Computed values

the gas-phase dissociative ionization e⁻ + As(NMe2) → As + NMe2⁺ (rearranged) + 2 e⁻ by PBE0-D3(BJ)//ωB97X-D3(BJ) (remark: not checked against measurements; a ground state's spin is unsure) → thermochemical threshold energy at 0 K 8.09 eV
gas-phase dissociative electron attachment e⁻ + GaMe2(iPr-amd) → GaMe2 + iPr-amd⁻, iPr-amd: N,N'-diisopropylacetamidinato by B2GP-PLYP-D3(BJ)//ωB97X-D3(BJ) (remark: not checked against measurements) → thermochemical threshold energy at 0 K 2.51 eV